## the reaction H2* + I* → HI* + H* on Si-terminated hexagonal MoSi2(10-11)
optB88-vdW//rev-vdW-DF2 results
remark: the same calculation in rev-vdW-DF2 missed its lab check; the surface itself rearranges; DFT didn't follow the whole path
activation barrier from the separately adsorbed reactants: 1.28 eV

## surface step AlH(CH3)2Cl* + ScCl2* → Al(CH3)2Cl* + ScHCl2* on the Al/Sc-terminated (111) face of Al3Sc
rev-vdW-DF2 results
remark: this method missed its lab check; the barrier may be too low, as DFT didn't follow the whole path; a lower minimum lies just before the saddle; the top lies below the separated reactants or products
activation barrier from the separately adsorbed reactants: -0.15 eV

## reaction Ta((CH3)3CN)(N(CH3)2)2(NH2)* + H* → Ta((CH3)3CN)(N(CH3)2)(NH2)* + HN(CH3)2* on N-terminated ε-TaN(10-11)
r2SCAN+rVV10//rev-vdW-DF2 results
remark: the same calculation in rev-vdW-DF2 missed its lab check; a lower minimum lies just before the saddle
activation barrier from the separately adsorbed reactants: 1.70 eV

## CH3CH(CH3)CH3 formation on Al/Rh-terminated RhAl(110) via Al(CH3CH(CH2)CH3) + H → Al + CH3CH(CH3)CH3 (all species adsorbed)
RPBE//rev-vdW-DF2 results
activation barrier from the separately adsorbed reactants: 1.83 eV

## the reaction acac* + CH3OH* → Hacac* + CH3O* on Ru(10-15), Hacac: acetylacetone (enol), acac: acetylacetonate
rev-vdW-DF2 results
remark: this method missed its lab check; a lower minimum lies just before the saddle
activation barrier from the separately adsorbed reactants: 0.29 eV

## step in which adsorbed AlH(CH3)2I and adsorbed TiI3 react to give adsorbed Al(CH3)2I and adsorbed TiHI3 on Al-terminated Al3Ti(110)
r2SCAN+rVV10//rev-vdW-DF2 results
remark: the same calculation in rev-vdW-DF2 missed its lab check; a bond is so stretched that an adsorbate may be little more than its pieces; the saddle is only one stage's, and another may be higher; the barrier may be far too high, as the path may not begin at the reactant's lowest pose; DFT didn't follow the whole path
activation barrier from the separately adsorbed reactants: 0.51 eV

## surface reaction HCl* + O* → OH* + Cl* on the Co(0001) surface
rev-vdW-DF2 results
remark: this method missed its lab check; the path may rise further; only an estimate, as no saddle converged
activation barrier from the separately adsorbed reactants: 0.06 eV

## reaction Ta((CH3)3CN)(N(CH3)2)3* + H* → Ta((CH3)3CN)(N(CH3)2)2* + HN(CH3)2* on Si-terminated TaSi2(10-12)
RPBE//rev-vdW-DF2 results
remark: the saddle is only one stage's, and another may be higher; DFT didn't follow the whole path
activation barrier from the separately adsorbed reactants: 1.16 eV

## reaction TiCl4* + Si* → TiCl3* + SiCl* on Si-terminated C54-TiSi2(111)
optB88-vdW//rev-vdW-DF2 results
remark: the same calculation in rev-vdW-DF2 missed its lab check; the surface itself rearranges
activation barrier from the separately adsorbed reactants: 0.59 eV

## reaction TiCpCl3* + SiH3* → TiCpCl2* + SiH3Cl* on Si-terminated TiSi(210) (axes b < c < a)
rev-vdW-DF2 results
remark: this method missed its lab check
activation barrier from the separately adsorbed reactants: 0.23 eV

## the reaction CH3C(CH)(CH3)NH2* + O* → CH3C(C)(CH3)NH2* + OH* on Mo(110)
rev-vdW-DF2 results
remark: this method missed its lab check
activation barrier from the separately adsorbed reactants: 1.30 eV

## reaction RuH2* + H* → RuH* + H2* on Ru/Si-terminated CsCl-type RuSi(110)
optB88-vdW//rev-vdW-DF2 results
remark: the same calculation in rev-vdW-DF2 missed its lab check; the path may rise further; only an estimate, as no saddle converged
activation barrier from the separately adsorbed reactants: 0.62 eV